lone aluminum adatom at a B step on Al(111) whose edge has zinc in every second site; DFT (PBEsol) (remark: the adatom is metastable, as it's lower once it enters or rearranges the surface; the added element's arrangement is assumed); E(step foot) − E(terrace) -0.662 eV
isolated Ta adatom at a close-packed step edge of Rh(100); DFT (PBEsol); E(step foot) − E(terrace) -0.476 eV
a single Bi adatom at a close-packed step of Cu(100); r²SCAN+rVV10; E(step foot) − E(terrace) -0.369 eV
isolated Pd adatom at a close-packed step edge of Ni(100); r²SCAN+rVV10; E(step foot) − E(terrace) -0.376 eV